DFT results

## third transition state in the aqueous cleavage of the Ge-Ge bond of Ge(OH)2-Ge on an edge of a ten-atom cage cut from germanium and capped with H, as on a (100) face (a cluster model of germanium) by OH⁻, 3 further explicit waters, etchant at 1 mol/L, associative path; at this point: H transfer
B3LYP-D4/C-PCM results
distance between the central Ge and the leaving Ge: 4.071 angstrom
magnitude of the unstable-mode frequency: 1290 1/cm

## the transition state in the aqueous cleavage of the Ge-Ge bond of Ge(GeH3)(OH)2-GeH3 (a cluster model of germanium) by HF, no further explicit waters, etchant at 1 mol/L, direct path with no adduct; at this point: Ge-F forms, Ge-Ge breaks and H transfer
B3LYP-D4/C-PCM results
distance between the central Ge and the leaving Ge: 2.817 angstrom
magnitude of the unstable-mode frequency: 966 1/cm
Ge-F distance (forming bond): 2.472 angstrom
bond angle between the attacking and departing groups: 72 degrees

## first transition state in the aqueous oxidation of the Ge-Ge bond of Ge(GeH3)2(OH)-GeH3 (a cluster model of germanium) by H2O2 with F⁻, 3 further explicit waters, etchant at 1 mol/L, its parts already together, multistep oxidation; at this point: Ge-O forms and 2 H transfers
B3LYP-D4/C-PCM results
distance between the central Ge and the leaving Ge: 2.437 angstrom
magnitude of the unstable-mode frequency: 380 1/cm
Ge-O distance (forming bond): 2.646 angstrom
bond angle between the attacking and departing groups: 77 degrees